The reaction Mo(C6H6)2 → Mo(C6H6)* + C6H6 on AlN(0001) with 3/4 ML NH2 and 1/4 ML NH3 on the top-layer Al atoms (surface cell area 1.00 nm², p = 10 Pa) was studied in transition-state theory on r²SCAN+rVV10 (remark: this method missed its lab check on sticking probabilities; a lower path may exist; a structure isn't fully relaxed; an upper limit; from a constrained structure, not a true saddle; the polar slab has an unscreened field; with estimated vibrations), where its log10(r_net / s⁻¹) per site at 150 °C, competing reactions neglected equals -20.9, its log10(r_net / s⁻¹) per site at 250 °C, competing reactions neglected equals -17.0, its log10(r_net / s⁻¹) per site at 350 °C, competing reactions neglected equals -14.3 and its log10(r_net / s⁻¹) per site at 450 °C, competing reactions neglected equals -12.3.
the gas-phase reaction WF6 + cyclo[OSiH2OSiH2OSiH2OSiH2] → W(OSiH2OSiH2OSiH2OSiH2F)F5 (second reactant: a molecular model of a siloxane ring of four Si; surface modeled: silica) was studied in ωB97X-D3(BJ), where its molar reaction entropy Δ_rS at T = 298 K and p = 1 bar equals -142.4 J/(mol K) and its reaction zero-point energy change ΔE_ZPE equals 2.6 kJ mol⁻¹.
Within r²SCAN, Cl substituting for Si at the coincidence interface of tetragonal MoSi2(110) with N-terminated TiN(111) (substituting for Si 0.8 Å from the interface plane, one solute atom per 0.71 nm², matched at 4:9 surface cells, rotated by 0.1°, TiN strained by 0.9% and 0.6%) (remark: not checked against measurements; an idealized interface, with no sites tried inside the TiN; the solute relaxes over 1 Å off that site) is found to have a segregation energy relative to a substitutional site in bulk MoSi2 (negative = favorable segregation) of -1.89 eV.
Within DD-r²SCAN, Mo on Ga's site in wurtzite GaN in P63mc (in its lowest form at each charge) (remark: not checked against measurements) is found to have a (+3/+2) charge transition level above the VBM of 0.96 eV, a pressure coefficient of the (+3/+2) charge transition level with respect to the valence band edge of -14 meV/GPa and a rate of change with pressure of E_C − E_T for the (+3/+2) level of 52 meV/GPa.
SiMe3(NEt2) adsorbed on dried amorphous SiO2, with strained, exposed Si and 1.4 free OH per nm² (molecularly adsorbed at 0.69 per nm²) was studied in ωB97M-V//r²SCAN+rVV10 (remark: the same calculation in r2SCAN+rVV10 missed its lab check; one small patch, and a learned potential made the glass; the surface is metastable, as it has a lower form), where its adsorption energy (negative if bound) equals -1.76 eV.
the aqueous cleavage of the Si-O bond of Si(OSiH3)(OH)2-OH (a cluster model of SiO2) by HF with H3O⁺ (3 further explicit waters, etchant at 1 mol/L, its parts already together, associative path) was studied in LC-ωPBE-D3(BJ)/SMD//B3LYP-D4 (remark: this method missed its lab check; the change with temperature is unreliable), where its log10(k_Eyring/s⁻¹) per bond at 80 °C with 1 mol/L pre-associated etchant equals 0.9.
An O atom (bonded to 1 In and 3 Zn; 3.72 Å from the defect) at interstitial H (charge -1; as a hydroxyl; nearest metals Zn at 2.3 Å, Zn at 2.5 Å, Ga at 2.6 Å, Zn at 2.6 Å and Ga at 2.7 Å) in glassy InGaZnO4 was studied in LAK on r²SCAN geometries (remark: such values missed their lab check; a learned potential made the glass; metals trap two of the electrons, and in HSE06 such forms are almost never as stable as charge +1; the sign means little, as η is near 1), where its nuclear quadrupole coupling constant C_Q of ¹⁷O equals -3.10 MHz.
Within r²SCAN-D4/SMD//B3LYP-D4, the aqueous cleavage of the B-O bond of B(OH)2-OSi(OH)3 (a cluster model of borosilicate glass) by acid hydrolysis with H3O⁺ (1 further explicit water, etchant at 1 mol/L, associative path) (remark: this method missed its lab check; the change with temperature is unreliable; with so few waters the separated reactants lie too high, so the etchant seems too reactive) is found to have a lg(k/s⁻¹) per bond from Eyring theory at 80 °C and c(etchant) = 1 mol/L of 0.8 and a lg(k/s⁻¹) per bond from Eyring theory at 160 °C and c(etchant) = 1 mol/L of 1.5.
One Ne atom in amorphous HfO2 (at one cell's bottleneck, in a ring of 4 Hf and 4 O atoms, centred 1.37 Å from the nearest atom of the undisturbed glass, closest contact Ne to O 2.12 Å) was studied in PBE0-D3(BJ) on r²SCAN+rVV10 geometries (remark: not checked against measurements; a learned potential made the glass; bonds of the glass change), where its E_TS − E_gas for permeation (TS: highest point of the easiest path through the glass, gas: free-gas reference state) equals 3.81 eV and its migration energy E_m (deepest site to the peak of the lowest-barrier path across the glass) equals 2.96 eV.
the sublimation Al2(OSiMe3)2H4(s) → Al2(OSiMe3)2H4(g) (molecular crystal, space group C2/c, 2 formula units per primitive cell) was studied in r²SCAN+rVV10//rev-vdW-DF2 (remark: the same calculation in rev-vdW-DF2 missed its lab check on differences between like compounds), where its ΔE_sub (static, no vibrations) equals 126.4 kJ mol⁻¹ and its enthalpy of sublimation at 298 K, estimated as the static sublimation energy minus 2RT equals 121.5 kJ mol⁻¹.
Within r²SCAN+rVV10, a free-standing (001) film of 7 cation layers cut from monoclinic (P21/c) Hf0.5Zr0.5O2 (Hf and Zr in alternate planes, bare) (remark: not checked against measurements) is found to have an interlayer spacing between cation layers 1 and 2 (numbered from the surface with the higher vacuum level) of 2.644 angstrom, an interlayer spacing between cation layers 2 and 3 (numbered from the surface with the higher vacuum level) of 2.633 angstrom, an interlayer spacing between cation layers 3 and 4 (numbered from the surface with the higher vacuum level) of 2.624 angstrom, an interlayer spacing between cation layers 4 and 5 (numbered from the surface with the higher vacuum level) of 2.625 angstrom, an interlayer spacing between cation layers 5 and 6 (numbered from the surface with the higher vacuum level) of 2.635 angstrom and an interlayer spacing between cation layers 6 and 7 (numbered from the surface with the higher vacuum level) of 2.643 angstrom.
Within r²SCAN+rVV10, the reaction OH(surface) + 1/2 F2(g) → F(surface) + 1/2 O2(g) + 1/2 H2(g) on hydroxylated anatase TiO2(001) (4.7 terminal OH nm⁻²) after exchange of 3.1 OH nm⁻² for F (periodic surface cell, 1.28 nm² in area) (remark: not checked against measurements; a rebuilt layer, which a real surface needn't reach) is found to have an avg. reaction energy, zero to current coverage of -0.72 eV.